Computed values

DFT-PBEsol gives Ca<sub>3</sub>BSbO<sub>3</sub> in P6<sub>3</sub>/mmc, #194 an E<sub>f</sub> of -2.42 eV per atom.
DFT-PBEsol predicts that SnSrSO<sub>6</sub> in P312, #149 has a m<sub>e</sub>* of 0.43 m₀.
DFT-PBEsol gives ZrTi3Se8 in Cm a Debye temperature Θ<sub>D</sub> from the average sound velocity of 276.5 K.
HSE06+D3 gives AlS in P63/mmc (at 1.5 GPa) a lowest ω<sub>opt</sub>(Γ) (< 0 if imaginary) of 28.25 cm⁻¹.
MACE-MPA-0 (machine-learned potential) gives Ta<sub>2</sub>ZrHfGe<sub>2</sub> in I4mm, #107 (under uniaxial strain of +0.5% in the [110] direction) a lowest ω<sub>opt</sub>(Γ) (< 0 if imaginary) of 83.64 cm⁻¹.
rVV10 gives Cd2SnPbGe2P2As2 in P1 (-0.8% biaxial strain in the (100) plane) a density of states within about 0.2 eV of the Fermi energy of 0.111 states/eV per atom.
DFT-r2SCAN gives K3RbGe2As4 in Cm, No. 8 (uniaxially strained by +2% along [100]) a cell volume per atom of 32.0 A^3/atom.
HSE06+BSE gives α-V<sub>2</sub>O<sub>5</sub> ([010], [100] shear strain component = +0.75%) a binding energy of the lowest zero-momentum exciton of 1.207 eV and an optical gap (lowest bright exciton) of 2.986 eV.